First-principles data

compound & symmetry & case & theory & remark & result \\
\hline
InAlTe3 & P21/m & - & PBEsol & doubtful & mean electronic relative permittivity 9.014; long-wavelength refractive index (mean over directions) 3.002 \\
InAl3P2As2 & R3m & +1% biaxial strain in the (0001) plane & r²SCAN+D3(BJ)-ATM & - & mean electronic relative permittivity 8.362; long-wavelength refractive index (mean over directions) 2.892; birefringence (extraordinary less ordinary index) 0.001 \\
K2WO2F4 & C2/m & - & LDA & - & mean electronic relative permittivity 2.658; long-wavelength refractive index (mean over directions) 1.631 \\
Te2SeSO8 & Cm & - & HLE16 & - & mean electronic relative permittivity 4.060; long-wavelength refractive index (mean over directions) 2.015 \\